Li2US3 [C2/m, No. 12]; DFT-r2SCAN (remark: the magnetic order is undecided); magnetization M 0.33 μB/atom
LiSiBO4 [I-4, No. 82]; r2SCAN+rVV10; magnetization M 0.00 μB/atom
Li6Mg5In4Cl20 [I4/mmm]; r2SCAN+rVV10; magnetization M 0.00 μB/atom
K4Cd6As5 [I4/mmm, No. 139]; DFT-r2SCAN; magnetization M 0.00 μB/atom